Na3Li3Al2P4 (Pmm2) was studied in r2SCAN, where its formation energy from the elements equals -0.74 eV per atom.

Al2VS4 (P3m1) was studied in r2SCAN, where its density equals 2.79 g/cc, its energy relative to competing phases equals 30 meV atom⁻¹, its energy of cohesion equals 4.62 eV per atom and its density of states at the Fermi level equals 0.12 per eV per atom.

YScGe (P-62m) was studied in r2SCAN, where its calculated bandgap energy equals 0.00 eV.

Experiment gives PbS (phase not stated) a band gap of 0.4 eV (298 K, depends on assumed effective masses, p-n junction measurements). Within HSE06, lead sulphide (Pnma) is found to have a calculated bandgap energy of 1.35 eV.

Within r2SCAN, LuSc2Pt4In (R3m) is found to have a rigidity modulus of 31 GPa and a Young's modulus of 86 GPa.

Within r2SCAN+rVV10, Mg3SbAs (Cmmm) is found to have a volume of 25.7 Å^3/atom.

As measured, MnNi3 (Cu3Au type, Pm-3m) has a Curie temperature of 750 K (ordered state). MnNi3 (P63/mmc) (transition: Curie) was studied in PBE linear response, Monte Carlo, where its TC (linear response) equals 447 K.

Within r2SCAN, Co5Se6 (R-3) is found to have a magnetic moment of 0.07 μB/atom.